r2SCAN+rVV10 predicts that ILa<sub>2</sub>Zn<sub>2</sub> [R-3m] has an electrons per atom (filled shells, I 5p) of 5.2 and a band centre from the Fermi level (filled shells, I 5p) of -5.29 eV.
r²SCAN predicts that Au<sub>3</sub>InSb<sub>2</sub> [I4/mmm] has an electrons per atom (filled shells, Sb 5s) of 1.8, a band centre from the Fermi level (filled shells, Sb 5s) of -9.24 eV, an electrons per atom (filled shells, Sb 5p) of 3.4 and a band centre from the Fermi level (filled shells, Sb 5p) of -3.34 eV.
r²SCAN gives Ru<sub>3</sub>Si<sub>2</sub>Th [P6/mmm] an electrons per atom (filled shells, Si 3p) of 2.6 and a band centre from the Fermi level (filled shells, Si 3p) of -3.96 eV.
r²SCAN predicts that Ni<sub>4</sub>ScSi<sub>2</sub> [P4<sub>2</sub>/mnm] has an electrons per atom (filled shells, Sc 3d) of 2.0, a band centre from the Fermi level (filled shells, Sc 3d) of -2.57 eV, an electrons per atom (filled shells, Ni 3d) of 8.9, a band centre from the Fermi level (filled shells, Ni 3d) of -2.31 eV, an electrons per atom (filled shells, Si 3p) of 3.2 and a band centre from the Fermi level (filled shells, Si 3p) of -4.15 eV.
r²SCAN predicts that BaGaPdPt [R3m] has an electrons per atom (filled shells, Ba 5p) of 6.0, a band centre from the Fermi level (filled shells, Ba 5p) of -13.69 eV, an electrons per atom (filled shells, Pd 4d) of 9.4, a band centre from the Fermi level (filled shells, Pd 4d) of -2.98 eV, an electrons per atom (filled shells, Pt 5d) of 9.2 and a band centre from the Fermi level (filled shells, Pt 5d) of -3.14 eV.
r2SCAN+rVV10 predicts that FLaSe<sub>2</sub>Sr [P4/nmm] has an electrons per atom (filled shells, F 2p) of 5.8 and a band centre from the valence band top (filled shells, F 2p) of -4.14 eV.
r²SCAN predicts that Ni<sub>5</sub>SbZn [P4/mmm] has an electrons per atom (filled shells, Ni 3d) of 8.9, a band centre from the Fermi level (filled shells, Ni 3d) of -1.81 eV, an electrons per atom (filled shells, Zn 3d) of 10, a band centre from the Fermi level (filled shells, Zn 3d) of -7.19 eV, an electrons per atom (filled shells, Sb 5s) of 1.6 and a band centre from the Fermi level (filled shells, Sb 5s) of -10.29 eV.
r2SCAN+U predicts that Br<sub>2</sub>Cl<sub>4</sub>NpTl<sub>2</sub> [C2/m] has an electrons per atom (filled shells, Tl 6s) of 2.0, a band centre from the valence band top (filled shells, Tl 6s) of -3.19 eV, an electrons per atom (filled shells, Tl 6p) of 0.6, an electrons per atom (filled shells, Np 6d) of 2.2, an electrons per atom (filled shells, Np 5f) of 3.8 and a band centre from the valence band top (filled shells, Np 5f) of -0.92 eV.